Simulation summary

compound  system  method  remark  point-defect segregation energy from bulk NiAl (negative if exothermic) [eV]
diffusion of the Al self-interstitial along the coincidence interface of NiAl(110) with O-terminated α-quartz SiO2(0001)  matched at 15:8 surface cells, rotated by 30°, SiO2 strained by 2.9% and 0.8%  DFT-r2SCAN  this method missed its lab check; an idealized interface; the defect's lowest form includes an antisite, and might come apart  -6.37
substitutional Ru–V_Ni pair diffusion along the Σ3 (112)[1-10] symmetric tilt grain boundary in CsCl-type NiAl  -  RPBE  not checked against measurements; may depend on the cell's width  -0.02